Computed values

| formula | symmetry | method | σ_abs/V for a small spherical nanoparticle in water at λ = 400–700 nm [μm²/μm³] | σ_abs/V for a small spherical nanoparticle in water at λ = 700–1350 nm [μm²/μm³] |
|---|---|---|---|---|
| HfNbMo intermetallic | Amm2 | DFT-r2SCAN | 10 | 3.3 |
| magnesium rhodium palladium boride (Mg2Rh5PdB2) | P4/mbm | DFT-r2SCAN | 18 | 3.9 |
| Co2GeP | P2_1/c | DFT-r2SCAN | 12 | 2.6 |
| rhodium palladium phosphide (RhPdP) | F-43m | DFT-r2SCAN | 21 | 6.4 |
| thulium nickel phosphide (TmNiP) | P6_3/mmc | DFT-r2SCAN | 21 | 7.6 |
| Ba2Ag4AuZn3 intermetallic | P-4m2 | DFT-r2SCAN | 26 | 5.2 |
| LaYNi2 intermetallic | Pmc2_1 | DFT-r2SCAN | 15 | 5.1 |
| Mg2In5Bi5 intermetallic | C2/m | r²SCAN+rVV10 | 10 | 3.0 |
| Au5Zn4Sn intermetallic | P4/mmm | DFT-r2SCAN | 9.1 | 2.0 |
| UPuN2 | R-3m | DFT-r2SCAN | 19 | 5.6 |
| La2SbN | P4/nmm | r²SCAN+rVV10 | 8.4 | 2.5 |
| Ca3Cu9Al2 intermetallic | Immm | DFT-r2SCAN | 28 | 3.8 |